DFT results

With rev-vdW-DF2, we obtain for the reaction Mo(NH2)F2* → MoF2* + NH2* on Mo/N-terminated β-Mo2N(001) a Mo-N bond length in the transition state (breaking bond) of 3.17 Å, a modulus of the imaginary harmonic frequency of the transition structure on a rigid slab of 151 cm-1, a total net Bader charge of the adsorbed species in the TS geometry of -1.08 e and a ZPE correction to the forward barrier of -0.05 eV.